First-principles data

- amorphous InGaZnO4 with a low mass density of 4.75 g cm⁻³, Ga atom (with a share of the trapped electrons; neighbours O at 1.82, 1.86 and 1.91 Å; nearest metal In at 2.63 Å; 1.71 Å from the defect) at an O vacancy (charge 0; the missing O was bonded to 2 In and 1 Ga; nearest metals In at 1.5 Å, Ga at 1.7 Å, Zn at 2.5 Å, In at 2.7 Å and Ga at 3.0 Å): LAK ΔSCF on r2SCAN geometries (remark: not checked against measurements; a learned potential made the glass; includes a lasting rearrangement of the glass) XPS chemical shift ΔE_b of the Ga 2p level relative to its mean in the defect-free film -0.29 eV
- Ti2AlN (space group P63/mmc), Rh migration by the interstitial mechanism: r2SCAN m_Rh at the TS 0 μB, transition-state relaxation volume 13.0 Å3, d_min(Rh-Al) at the TS 2.24 angstrom, d_min(Rh-Ti) at the TS 2.50 angstrom
- gaseous nitric acid (HNO3), N atom (bonded to 3 O), isolated molecule: all-electron r2SCAN ΔSCF on r2SCAN+rVV10 geometries nitrogen 1s core-electron binding energy shift (ΔCEBE) from N bonded to 3 H in gaseous NH3 8.83 eV
- hafnium dioxide (space group Pca2_1, #29), Zr–Si complex (Zr_Hf–Si_Hf), charge -1, spin 1/2, about C1 symmetry, nucleus: Zr with 7 O at 2.06 to 2.26 Å, part of the defect, 3.26 Å from the atom with the most spin: HSE06 (remark: the electron may be partly the host's own; the isotropic part lacks core polarization) anisotropic component (A∥ − A_iso)/2 of the ⁹¹Zr hyperfine tensor 0.14 MHz
- ZnF2(110) with a single extra ZnF2 formula unit, ligand transfer F* + HCl → Cl* + HF, which hands Cl to the added Zn atom (originally bonded to 5 F), 1.65 nm² slab cell: RPBE//r2SCAN+rVV10 (remark: r2SCAN+rVV10 missed its lab check on barriers; a more strongly bound state lies off this path; the product has a lower form) max_(i<j) (E_j − E_i) along the reaction path, including desorption 0.16 eV
- MgCl2(10-14) slab, ligand transfer Cl* + CH3COOH → CH3COO* + HCl, which hands CH3COO to a top Mg atom (originally bonded to 5 Cl), 1.56 nm² slab cell: r2SCAN+rVV10 Bader charge of the reacting Mg atom in the activated complex 1.75 e, Bader charge of the reacting Cl atom in the activated complex -0.38 e, Bader charge of the reacting H atom in the activated complex 0.35 e
- ordered Hf0.5Zr0.5O2 (space group Pc, #7), W incorporated on the Hf sublattice (W_Hf), polar orthorhombic phase, Hf and Zr in alternate (001) planes, charge -2, spin 1, about C1 symmetry, nucleus: O with 1 Hf at 2.10 Å, 1 W at 2.10 Å and 2 Zr at 2.14 to 2.20 Å, 2.1 Å from the atom with the most spin: r2SCAN on HSE06 geometries (remark: this charge is never the stable one; in a test radical the isotropic part was over 25% off the all-electron value) ¹⁷O isotropic hyperfine coupling constant -1.46 MHz, anisotropic ¹⁷O hyperfine coupling constant b (A∥ = a + 2b) 1.92 MHz
- Al(N(CH3)2)2I adsorbed on Al-terminated D023-ZrAl3(110): rev-vdW-DF2 (remark: some starts fell apart, so it may be short-lived) ΔZPVE on adsorption 0.05 eV, q_ads (Bader) -1.08 e, work function change upon adsorption at one adsorbate per 1.47 nm² -0.29 eV, top harmonic vibrational frequency of the adsorbed species 3017 cm-1
- Co on Mo's site beside a vacancy of Se in free-standing monolayer 2H-MoSe2: HSE06 (remark: a hybrid suits the metal reservoir poorly; a lower bound, as the guest's own compounds aren't counted; not checked against measurements) zero-charge defect formation energy, molybdenum-rich growth conditions, bulk hcp Co as reference phase 3.76 eV, zero-charge defect formation energy, selenium-rich growth conditions, bulk hcp Co as reference phase 2.60 eV
- alpha-cristobalite SiO2 (101) surface carrying 4.9 × 10¹⁴ single silanols/cm², band of the torsion of OH bonded to Si (one mode per cell) at the reacting site after the step O-SiMe3* + HfCl4 → O-HfCl3* + SiMe3Cl (earlier: SiMe3(NMe2) binds at O-H and loses NMe2 as HNMe2), 1.6 nm² per periodic cell: rev-vdW-DF2 (remark: such values missed their lab check in r2SCAN+rVV10; the product may have lower forms) harmonic vibrational wavenumber ν̃ 501 cm-1
- diffusion of B toward the bulk at the Al/Ru-terminated RuAl(110) surface, 1.3 B nm⁻², initial state: lowest-energy site ≤ 2.15 Å deep, final state: lowest-energy site 2.15–4.3 Å deep: rev-vdW-DF2 (remark: not checked against measurements) overall activation barrier E_a (not ZPE-corrected) 1.48 eV, shift in activation energy due to zero-point vibrations -0.03 eV, pre-exponential factor at 300 °C 8.8e+12 s⁻¹
- ordered Mg0.5Zn0.5O (space group Pmc2_1, #26), Gd incorporated on the Mg sublattice (Gd_Mg), ordered alloy, at the chemical-potential limit that minimizes the defect formation energy, μ_Gd = -4.45 eV and μ_Mg = -2.66 eV referenced to the elements: r2SCAN with HSE06 band edges (remark: the host itself is unstable; the chemical potentials are unsure; the guest's 4f shell is frozen; not checked against measurements) formation energy at the VBM for charge state +1 -2.16 eV, formation energy for E_F in the middle of the band gap -0.22 eV
- β-gallia, Hg incorporated on the Ga sublattice (Hg_Ga), charge +1, spin 1, on the Ga site with 6 O at a mean 2.00 Å, about Cs symmetry, nucleus: Hg with 6 O at 2.09 to 2.20 Å, part of the defect and with the most spin: r2SCAN on HSE06 geometries (remark: the isotropic part lacks core polarization) ¹⁹⁹Hg isotropic hyperfine parameter a -1218 MHz, anisotropic ¹⁹⁹Hg hyperfine constant b (A∥ = a + 2b) -16.6 MHz
- bare Rh(111), band of the O-C stretch of CH3 bonded to O (one mode per cell) at the reacting site before the step OMe* → O* + CH3* (earlier: OMe is adsorbed alone), 1.0 nm² cell: rev-vdW-DF2 (remark: such values missed their lab check in r2SCAN+rVV10) harmonic vibrational wavenumber ν̃ 977 cm-1
- gas-phase reaction RuCp2 + Si(OCH3)(OSiH3)3 → Ru(CH3O)Cp + Si(OSiH3)3(cyclo[CHCHCHCHCH]), second reactant: a molecular model of a methoxy group; surface modeled: silica: transition-state theory with Eckart tunneling on ωB97M-V//ωB97X-D3(BJ) (remark: not checked against measurements; another of the model's groups binds in the highest saddle, which may lie too low; a lower saddle may exist) log10 of the per-collision reaction probability at 100 °C in the high-pressure limit -50.2, log10 of the per-collision reaction probability at 200 °C in the high-pressure limit -41.2, log10 of the per-collision reaction probability at 300 °C in the high-pressure limit -35.2, log10 of the per-collision reaction probability at 400 °C in the high-pressure limit -31.0
- hydroxylated bixbyite Y2O3(111), with 3.1 bridging OH per nm², reaction OH* + N2H4 → NHNH2* + H2O (surface group's replacement), 1.94 nm² cell: r2SCAN+rVV10 Y-N distance in the product between the atoms that were meant to bond 3.04 Å
- CuPd (space group Pm-3m), (100) surface, 17.9 Å slab, relaxed in the 1×1 cell, cut between atomic planes 1.49 Å apart, with Cu outermost on one side and Pd on the other, on the side cut with Cu outermost, for the Pd atom 1.41 Å below the outermost atom: r2SCAN outward displacement from the ideal bulk position 0.02 angstrom, lateral atomic relaxation from the bulk-truncated position 0.00 angstrom, Bader effective charge Q -0.29 e, d_min(Pd-Cu) 2.534 angstrom
- dinickel silicide (space group Pnma, #62), free-standing [010] NW (diameter 1.05 nm), 30 atoms per unit cell, composition Ni20Si10: RPBE on rescaled r2SCAN geometries (remark: functionals differ widely on its moments; its moments gain little, and may vanish with more k-points) N(E_F) 0.719 states/(eV atom)
- Cd(OH)(H2O)2-SH + H2O2 intermediate of aqueous Cd-S bond oxidation (cluster model of CdS), 3 further explicit waters, etchant at 1 mol/L, multistep oxidation; at this point: with the bond whole and a new group other than water on the metal: B3LYP-D4/C-PCM Cd–S(leaving group) distance 2.460 angstrom
- reaction Pt(CH3)3(Cp)* → Pt(cyclo[CCHCHCHCH])(CH3)3* + H* on Pt(111): harmonic transition-state theory on optB88-vdW//rev-vdW-DF2 (remark: the same calculation in rev-vdW-DF2 missed its lab check on barriers; the barrier may be too low, as DFT didn't follow the whole path) base-10 logarithm of the forward reaction rate constant in s⁻¹ at 200 °C 8.5, base-10 logarithm of the forward reaction rate constant in s⁻¹ at 300 °C 9.3, base-10 logarithm of the forward reaction rate constant in s⁻¹ at 400 °C 9.8, log10 of the reactive sticking coefficient at 300 °C 0.0
- PtAl (space group P2_13, #198), freestanding 0.73 nm (100) film, 6-atomic-layer slab, both surfaces Al/Pt-terminated and cut 0.92 Å above the next Al/Pt layer, ordered F adlayer on the top surface at 4.2 atoms/nm²: r2SCAN relaxed interlayer distance between layers 1 and 2 from the top 0.839 angstrom, relaxed interlayer distance between layers 2 and 3 from the top 1.576 angstrom, relaxed interlayer distance between layers 3 and 4 from the top 0.847 angstrom
- clean (0001) surface of cobalt, surface Co atom (bonded to 9 Co, and to N of the adsorbate; 0.2 Å above the adsorbate-free surface's top heavy atom; one of 2 alike) beside the adsorbed product of the step SiH3(NiPr2) → SiH3* + NiPr2*, adsorption density 1.19 nm⁻²: RPBE ΔSCF on r2SCAN+rVV10 geometries (remark: its lab check passed, but had no case like this; the product may have lower forms; about the mean of a spin-split line) XPS chemical shift of Co 2p3/2 from the substrate component -0.09 eV
- 2H-MoS2 (space group P63/mmc) doped with 2.3×10²¹ cm⁻³ chlorine occupying 6.25% of the sulfur sites, bulk vdW solid, neutral dopant array, undoped-host lattice parameters from r2SCAN+rVV10, site point group 3m, SOC off: HSE06 on r2SCAN+rVV10 geometries (remark: not checked against measurements; another form is close in energy, and other methods may prefer it; one dopant per cell can't show mixed charge states) number of conduction-band electrons per donor 1
- w-aluminum nitride, Li–B complex (Li_Al–B_Al), charge -2, C1 symmetry, local vibrational mode: the only one, mainly a stretch of N-B: r2SCAN (remark: may lie within the host's longitudinal optical band) ¹¹B→¹⁰B isotope shift of the harmonic frequency for the defect's B atom 17.6 cm-1
- In-Ga-Zn oxide (amorphous, 1:4:1 metal atomic ratio), Ga atom (bonded to 5 O at 1.87 to 1.95 Å), pristine structure from quench run 4: HSE06 on r2SCAN geometries (remark: such values missed their lab check; a learned potential made the glass) ⁷¹Ga QCC (C_Q) 24.1 MHz
- inward diffusion of S at the Mo(111) surface, 1.9 S atoms/nm², from its most stable site on the surface to that 2.15 to 4.3 Å deep: rev-vdW-DF2 + harmonic transition-state theory (remark: not checked against measurements; the saddle leads to a state with a displaced host atom) log₁₀(k/s⁻¹) at 200 °C -58.3, log₁₀(k/s⁻¹) at 300 °C -46.0, log₁₀(k/s⁻¹) at 400 °C -37.3
- Ag at the (11-24)[1-100] symmetric tilt grain boundary of hcp Ru, 0.65 nm² per solute atom: PBEsol (remark: only its sign in r2SCAN was checked against measurements) Δ(2γ_int) per solute atom in the Rice-Wang model, solute at its most stable site on either fracture surface (negative = embrittling) -1.48 eV
- silicon carbodiimide nitride (space group Aea2, #41), Sc incorporated on the Si sublattice (Sc_Si): HSE06 (remark: a charge may not be stable; the carriers may be the host's own; a further charge may be stable; not checked against measurements) highest stable charge q 1 e
- iridium (space group Fm-3m, #225), randomly distributed substitutional Pd on Ir sites, 2.9 defects per 100 lattice sites: PBEsol minimum Pd–Pd nearest-neighbor distance 2.71 angstrom, d_min(Pd–Ir) 2.70 angstrom, minimum Ir–Ir nearest-neighbor distance 2.66 angstrom
- In-Ga-Zn oxide (amorphous, 1:3:6 metal atomic ratio), Zn atom (neighbours O at 2.00, 2.01 and 2.04 Å; H at 1.69 Å; nearest metal Zn at 2.85 Å; 1.69 Å from the defect) at an O vacancy holding one H (charge 0; as H on metal; the missing O was bonded to 1 Ga and 3 Zn; nearest metals Zn at 1.6 Å, Ga at 1.8 Å, Zn at 2.2 Å, Zn at 2.7 Å and Zn at 3.5 Å): HSE06 on r2SCAN geometries (remark: not checked against measurements; a learned potential made the glass; the isotropic part lacks core polarization; this form is never the stable one in HSE06) isotropic ⁶⁷Zn hyperfine coupling constant 15.4 MHz, principal value of A(⁶⁷Zn) with the smallest magnitude 13.1 MHz, principal ⁶⁷Zn hyperfine coupling constant of intermediate magnitude 14.2 MHz, largest-magnitude ⁶⁷Zn A-tensor principal component 18.9 MHz
- amorphous In-Ga oxide (In:Ga = 2:1), O atom (bonded to 1 In and 2 Ga; 2.71 Å from the defect) at interstitial H (charge -1; as H on metal; nearest metals Ga at 1.5 Å, In at 2.5 Å, Ga at 2.6 Å, Ga at 3.1 Å and In at 3.4 Å): r2SCAN (remark: not checked against measurements; a learned potential made the glass; usually not the lowest form at this charge; includes a lasting rearrangement of the glass; without the cell's charged background, about 0.2 eV higher per unit of positive charge; with the core hole its sign may differ) initial-state oxygen 1s core-electron binding energy minus its mean value in the film without defects 0.12 eV, defect-induced initial-state shift in the O 1s binding energy of the same atom 0.28 eV
- dimolybdenum carbide (space group Pbcn, #60), N interstitial (N_i), another low-energy site, N with 6 Mo and 2 C neighbors, 2.07 Å from the nearest ideal Mo lattice position: r2SCAN (remark: not checked against measurements; the lowest interstitial has a host atom off its site, which may take a high barrier to reach) relative energy E_rel with respect to the site most favoured by r2SCAN (N with 6 Mo and 1 C neighbours, host C pushed off its lattice site, no zero-point correction) 0.07 eV